First-principles data

When a substitutional ruthenium impurity at the titanium site (RuTi) in rutile (TiO2) (net magnetization 2 μB (q = 0), 1 μB (q = -1)) is calculated with HSE06 + one-dimensional multiphonon theory (remark: depends on the cell's size; such values missed their lab check badly, and real capture can be far faster), the direct multiphonon capture cross-section at 300 K (electron capture at charge 0) is 2.9e-17 cm², the direct multiphonon capture cross-section at 150 K (electron capture at charge 0) is 2.9e-17 cm², the direct multiphonon capture cross-section at 450 K (electron capture at charge 0) is 3.6e-17 cm², the direct multiphonon capture coefficient at 300 K (electron capture at charge 0) is 3.6e-10 cm³/s and the activation energy of the capture cross-section near 300 K (electron capture at charge 0) is 0.01 eV. We ran HSE06 on an interstitial hydrogen atom (H_i) in Ga3AlP4 (space group P-43m) (chemically ordered alloy) and found that its distance from the H atom to its nearest neighbour, P (charge +1) is 1.43 Å and its distance from the H atom to its nearest neighbour, Al (charge -1) is 1.74 Å. We ran PBEsol on rescaled r²SCAN geometries on H migration by the interstitial mechanism in Ta (space group P42/mnm) (remark: the same calculation in r2SCAN missed its lab check on activation energies) and found that its migration barrier for diffusion along [001] (without zero-point energy) is 0.49 eV and its migration barrier for diffusion along [001] (with zero-point energy from r2SCAN) is 0.47 eV. We ran PBEsol on S on W's site at the ⟨100⟩ edge dislocation in W (space group Im-3m) (Burgers vector ⟨100⟩, line along ⟨011⟩, glide plane (011), one defect per 8.9 Å of line) (remark: the same calculation in r2SCAN missed its lab check) and found that its binding energy to the dislocation (positive if they attract) is 3.05 eV.